compound	case	functional	remark	ΔE_seg referenced to the film's central layers (negative if exothermic) [eV per La]
a free-standing (-111) film of 6 cation layers cut from monoclinic (P21/c) HfO2	bare, doped with 1 La for Hf and 1 F for O per 44 Å² cell, dopants in the second cation layer	LDA on r2SCAN+rVV10 geometries	the same calculation in r2SCAN+rVV10 missed its lab check	-0.067
Pca2_1 Hf0.5Zr0.5O2 (100) slab in vacuum (6 cation layers)	polar axis c, Hf and Zr in alternate planes, 1×2 cell, bare, doped with 2 La for Hf and 1 O vacancy per 51 Å² cell, dopants in the outermost cation layer at the face with the lower vacuum level before doping	r2SCAN+rVV10	this method missed its lab check; the doped film is only metastable; the doped film is only metastable with the dopants in the middle	-1.372